Simulation summary

According to HSE, the (10-10) facet of Sc₃As₂S (P-3m1) (16.3 Å thick film) has a mean density of states in a window of roughly ±0.2 eV centred on E_F of 0.376 states/eV per atom.
At the r²SCAN level, the (110) facet of lanthanum rhodium palladium germanide La₂RhPdGe₄ (Amm2) (7.7 Å thick film) shows a mean density of states in a window of roughly ±0.2 eV centred on E_F of 0.510 states/eV per atom.
According to r2SCAN-L, the (100) facet of Nb-Ru-Ir compound Nb₄Ru₅Ir (P-1) (8.9 Å thick film) has a mean density of states in a window of roughly ±0.2 eV centred on E_F of 0.727 states/eV per atom.
According to LDA, the (010) surface of Pt5Al (Cmmm) (17.5 Å film) has a mean density of states in a window of roughly ±0.2 eV centred on E_F of 0.783 states/eV per atom.
At the MS1 level, the (100) surface of VNi3 (Pmmn) (8.1 Å film) shows a mean density of states in a window of roughly ±0.2 eV centred on E_F of 0.827 states/eV per atom.
According to HSE, the (100) facet of Ti-Al compound Ti₂Al (Pnma) (10.2 Å thick film) has a mean density of states in a window of roughly ±0.2 eV centred on E_F of 0.543 states/eV per atom.
At the r²SCAN level, the (110) surface of GaSn2Bi (I-42d) (6.8 Å film) shows a mean density of states in a window of roughly ±0.2 eV centred on E_F of 0.217 states/eV per atom.
According to GGA-PBEsol, the (11-20) facet of V₄GaGeC₂ (P-6m2) (4.4 Å thick film) has a mean density of states in a window of roughly ±0.2 eV centred on E_F of 0.462 states/eV per atom.